First-principles data

Sn3S4Se2 in C2/m, -3% uniaxial strain along [010]
functional: HSE06+D3(BJ)
remark: without LO-TO splitting
highest zone-center phonon frequency: 347 cm-1